compound	symmetry	system	theory	remark	result	observed
wolframite-type manganese(II) molybdate	-	-	HSE06 hybrid DFT	-	electronic contribution to the dielectric constant 5.53; refractive index 2.35; n_max − n_min 0.223; below-gap reflectance 0.162; electronic polarisability 9.85 Å³ per formula unit	MnMoO4 (C2/m): refractive index = 2.11 (mean index, strongly birefringent)
ordered SrTe0.25Se0.75	P2/c	evaluated at temperature T = 600 K	r²SCAN+rVV10	-	100 × F_cubic/F_harmonic at classical thermal displacements 25; Γ_4ph as a percentage of Γ_total for heat-carrying phonons 17	-
MgPtO3	R3c	-	r2SCAN meta-GGA	without LO-TO splitting	highest Γ-point phonon frequency 643 cm-1	-
NaYbS2	R-3m	-	r2SCAN meta-GGA	-	heat of formation -1.90 eV atom⁻¹	-
monoclinic Cu2SiS3	Cc	-	r2SCAN meta-GGA	-	percent change in lattice parameter a per 1% change in volume 0.34; per cent change in b-axis length for a unit-cell volume change of 1 per cent 0.32; % change in c per 1% change in cell volume 0.34	-
MnPt3O8	R-3m	-	r²SCAN+rVV10	-	gravimetric heat capacity at constant volume (298 K) 0.271 J g⁻¹ K⁻¹	-
Mg6HfO8	Fm-3m	at 300 K	r2SCAN meta-GGA	-	median heat-carrier MFP 52 nm; median phonon group velocity (heat-carrying modes) 4.1 km/s; median lifetime of heat-carrying phonons 9.3 ps	-
Y6SeO12	R-3	p-type transport	HSE06+SOC	-	maximum S²σ/τ at 300 K 16 ×10¹⁰ W/(m K² s); maximum S²σ/τ at 600 K 19 ×10¹⁰ W/(m K² s); maximum S²σ/τ at 900 K 19 ×10¹⁰ W/(m K² s)	-